DFT results

(CH)_S in free-standing monolayer 2H-MoS₂; r2SCAN+rVV10 (remark: not checked against measurements); formation energy when neutral (from graphite, H2 gas and α-S): 2.79 eV
(CO)_Se in free-standing monolayer 2H-WSe₂; r2SCAN+rVV10 (remark: a lower bound, as the guest's own compounds aren't counted; not checked against measurements); E_form (neutral), W-rich, C from graphite and O from O₂(g): 0.06 eV; E_form (neutral), Se-rich, C from graphite and O from O₂(g): 0.87 eV
substitutional chlorine on the sulfur sublattice of an unsupported 2H-WS₂ monolayer at 4% tensile biaxial strain; rev-vdW-DF2 (remark: depends on the cell's size; a lower bound, as the guest's own compounds aren't counted; not checked against measurements); formation energy of the neutral defect under W-rich conditions, with μ_Cl referenced to Cl₂ gas: 0.03 eV; formation energy of the neutral defect under S-rich conditions, with μ_Cl referenced to Cl₂ gas: 1.21 eV